| crystal | space group | system | theory | remark | result |
|---|---|---|---|---|---|
| the gas-phase dissociative ionization e⁻ + MgMeCl → MgMe + Cl⁺ + 2 e⁻ | - | - | B2GP-PLYP-D3(BJ)//ωB97X-D3(BJ) | not checked against measurements | thermochemical reaction threshold ΔE(0 K) 17.73 eV |
| disordered RuO2 layer on Ru(0001), with 3.8 OH per nm² (a model of ruthenium's native oxide) | - | MoCl5 adsorbed on a full inhibitor layer of bis(dimethylamino)dimethylsilane (bound by SiMe2(NMe2)2 + H* → SiC4H12N* + C2H7N; 1.9 per nm²), 1.57 nm² cell, gas at 10 Pa | transition-state theory on optB88-vdW//r2SCAN+rVV10 | not checked against measurements; its electronic state is in doubt; one patch of a glass that a learned potential made; the adsorbed precursor is ionized, so this holds only at about one per cell; with estimated vibrations | log₁₀ of the equilibrium fractional surface coverage of the undissociated molecule at 400 °C, reactions excluded -6.0 |
| monoclinic HfO2 | P21/c | point defect Ir_i, net spin 0 μB at charge +3 and 1 μB at charge +2 | DD-r2SCAN | - | (2+/3+) charge transition level above the VBM 2.22 eV; (2+/3+) charge transition level below the CBM 4.36 eV |
| solid Cu2(C10H21N2O)2 (C10H21N2O has SMILES CC(C)N=C([N-]C(C)C)OC(C)C) | - | molecular crystal, space group P21/c, 4 formula units per primitive cell, an ordered model of a disordered crystal | rev-vdW-DF2 | - | ⟨Cu–N⟩ 1.872 Å; mean bridged Cu-Cu distance 2.447 Å; smallest intermolecular H–H separation 2.24 Å; shortest intermolecular N···H distance 2.79 Å; shortest intermolecular C···H distance 2.91 Å; shortest intermolecular Cu···C distance 3.46 Å |
| interstitially incorporated Sb in amorphous Al2O3 | - | charge +1, mean over cells | r2SCAN | a learned potential made the glass | q_Bader(Sb) at the starting point of migration 0.66 e; net spin moment at the initial site of the migration path 0 Bohr magnetons; d_min(Sb–X), X = any atom, migration initial state 2.11 Å; strain energy of the glass in the initial state of migration 2.58 eV |
| polar orthorhombic (Pca21) Hf0.5Zr0.5O2 with Cd on 3.12% of the cation sites and compensating vacancies on 1.56% of the O sites | - | stress-free, one quasi-random Zr16Hf15CdO63 cell, single domain, axis 1 the long one and 3 along the polarization as counted from fluorite | r2SCAN+rVV10 | - | piezoelectric tensor component e33 at fixed internal coordinates 0.61 C/m²; internal-strain term of e33 -1.95 C/m²; clamped-ion elastic modulus C33 428 GPa |
| wurtzite ZnO doped with 25% Ca on the cation sites | - | (0001) film at -1% biaxial strain, one quasi-random Zn36Ca12O48 cell | r2SCAN+rVV10 | - | mean basal-plane Born effective charge of Zn (⊥ c) 2.03 e; mean Born dynamical charge of Zn along [0001] or [001] (c axis) 2.06 e; mean basal-plane Born effective charge of Ca (⊥ c) 2.26 e; mean Born dynamical charge of Ca along [0001] or [001] (c axis) 2.34 e; mean basal-plane Born effective charge of O (⊥ c) -2.09 e; mean Born dynamical charge of O along [0001] or [001] (c axis) -2.13 e |
| SiH4 on Mo(110) with 8.9 preadsorbed Cl atoms per nm² | - | 1.12 nm² cell | rev-vdW-DF2 | an adsorbed state may be short-lived; it may split as it lands | d(Si–H) in the adsorbate 1.49 Å |
| nitrogen substituting for oxygen in amorphous InGaZnO4 | - | at an O site originally bonded to Zn at 1.97 Å, In at 2.06 Å, In at 2.20 Å, In at 2.21 Å, Fermi level at the conduction band minimum, against ½N2 and ½O2 | HISS | a learned potential made the glass; not checked against measurements, and a related check on crystals missed; one site in one model | formation energy in charge state +1 7.35 eV; formation energy in charge state -1 3.56 eV |
| freestanding ZrO2 membrane with (011) faces and 8 cation layers, derived from the polar oIII polymorph (Pca2_1) | - | polar axis c, with 5 H2O taken up on each face per 38 Å² cell | r2SCAN+rVV10 | not checked against measurements | cation interlayer relaxation Δd_7,8 vs. bulk (counted from the P+ surface) 0.5 % |
| ZrO2 with the monoclinic P21/c structure and 18.8% cationic substitution by Ti | - | stress-free, one quasi-random Zr26Ti6O64 cell | PBEsol | - | average clamped static dielectric constant 23.3; lowest principal static dielectric constant at constant strain 18.2; intermediate principal static dielectric constant at constant strain 23.9; largest principal static dielectric constant at fixed strain 27.7 |
| amorphous-phase Ga2O3 | - | Ga atom (neighbours O at 1.86, 1.92, 1.95, 1.96 and 2.07 Å; nearest metal Ga at 2.87 Å; 4.39 Å from the defect) at interstitial H (charge 0; as a hydroxyl; nearest metals Ga at 2.1 Å, Ga at 2.4 Å, Ga at 2.6 Å, Ga at 2.9 Å and Ga at 3.4 Å) | r2SCAN | a learned potential made the glass; this form is never the stable one in HSE06 | l = 0 component of the spin population in the atom's PAW augmentation sphere 0.002 electrons; α minus β p-electron population in the atom's PAW sphere 0.001 electrons; nd↑ − nd↓ in the atom's PAW sphere 0.001 electrons |